DFT results

formula, symmetry, method, result
C14H12CuN6NiO2, C2/c, r²SCAN+rVV10, effective density of valence states at 300 K 3.9e+20 per cm³; distance to the next valence band of its spin 0.07 eV; distance to the valence top of the other spin 0.00 eV
MoNbO6V, C2/c, r²SCAN+U, effective density of valence states at 300 K 1.5e+20 per cm³; distance to the next valence band of its spin 0.06 eV; distance to the valence top of the other spin 2.04 eV
Cl6CoRbSc, C2, r²SCAN+U+rVV10, effective density of valence states at 300 K 3.4e+20 per cm³; distance to the next valence band of its spin 0.01 eV; distance to the valence top of the other spin 0.07 eV
CoGdO6Te, P-31c, r²SCAN+U, effective density of valence states at 300 K 1.2e+21 per cm³; distance to the next valence band of its spin 0.00 eV; distance to the valence top of the other spin 0.03 eV
Ag3ClF4, Cc, DFT (r2SCAN), effective density of valence states at 300 K 1.4e+20 per cm³; distance to the next valence band of its spin 0.00 eV; distance to the valence top of the other spin 0.05 eV
Cs2O8P2V, Pnma, r²SCAN+U, effective density of valence states at 300 K 4.5e+20 per cm³; distance to the next valence band of its spin 0.00 eV; distance to the valence top of the other spin 1.46 eV
Pa(BH4)3, Fm-3c, DFT (r2SCAN), effective density of valence states at 300 K 1.6e+21 per cm³; distance to the next valence band of its spin 0.00 eV
Fr2TaBr6, Fm-3m, r²SCAN+rVV10, effective density of valence states at 300 K 6.6e+20 per cm³; distance to the next valence band of its spin 2.25 eV; distance to the valence top of the other spin 2.30 eV
FeLa2O6Pd, C2/m, r²SCAN+U, effective density of valence states at 300 K 3.4e+19 per cm³; distance to the next valence band of its spin 1.12 eV; distance to the valence top of the other spin 0.87 eV
CdIrF6, R-3, DFT (r2SCAN), effective density of valence states at 300 K 1.5e+21 per cm³; distance to the next valence band of its spin 0.00 eV; distance to the valence top of the other spin 0.29 eV
CdCrPa2O8, I-4, DFT (r2SCAN), effective density of valence states at 300 K 4.5e+20 per cm³; distance to the next valence band of its spin 0.17 eV; distance to the valence top of the other spin 1.31 eV
H8IrO8Sr2, P21/c, DFT (r2SCAN), effective density of valence states at 300 K 1.2e+21 per cm³; distance to the next valence band of its spin 0.00 eV; distance to the valence top of the other spin 0.26 eV